Task: estimate the r2SCAN+rVV10 result for C20H20F6O4PS8 (P-1, #2).
Answer: volume-normalised absorption cross-section of a small spherical particle in water over 400–700 nm 4.6 μm²/μm³ and volume-normalised absorption cross-section of a small spherical particle in water over 700–1350 nm 3.1 μm²/μm³

Q: What does r2SCAN give for Sr2Mg5Zn12 (R-3m, #166)?
A: The volume-normalised absorption cross-section of a small spherical particle in water over 400–700 nm is 12 μm²/μm³ and the volume-normalised absorption cross-section of a small spherical particle in water over 700–1350 nm is 2.6 μm²/μm³.

Q: What does r2SCAN give for Sr2Mg6Zn3 (P-62m)?
A: The volume-normalised absorption cross-section of a small spherical particle in water over 400–700 nm is 25 μm²/μm³ and the volume-normalised absorption cross-section of a small spherical particle in water over 700–1350 nm is 2.3 μm²/μm³.

Q: What does r2SCAN give for Sc3Si2 (P4/mbm, #127)?
A: The volume-normalised absorption cross-section of a small spherical particle in water over 400–700 nm is 16 μm²/μm³ and the volume-normalised absorption cross-section of a small spherical particle in water over 700–1350 nm is 6.1 μm²/μm³.

Task: estimate the r2SCAN+rVV10 result for TaSeS (P-3m1, #164).
Answer: volume-normalised absorption cross-section of a small spherical particle in water over 400–700 nm 5.8 μm²/μm³ and volume-normalised absorption cross-section of a small spherical particle in water over 700–1350 nm 2.9 μm²/μm³

Q: What does r2SCAN give for TiNb3Sn2B2 (P3m1, #156)?
A: The volume-normalised absorption cross-section of a small spherical particle in water over 400–700 nm is 10 μm²/μm³ and the volume-normalised absorption cross-section of a small spherical particle in water over 700–1350 nm is 6.2 μm²/μm³.

Q: What does r2SCAN+rVV10 give for La5P4S (I4/mmm)?
A: The volume-normalised absorption cross-section of a small spherical particle in water over 400–700 nm is 11 μm²/μm³ and the volume-normalised absorption cross-section of a small spherical particle in water over 700–1350 nm is 4.7 μm²/μm³.

Task: estimate the r2SCAN+rVV10 result for KTaSe3 (P6_3mc, #186).
Answer: volume-normalised absorption cross-section of a small spherical particle in water over 400–700 nm 18 μm²/μm³ and volume-normalised absorption cross-section of a small spherical particle in water over 700–1350 nm 2.6 μm²/μm³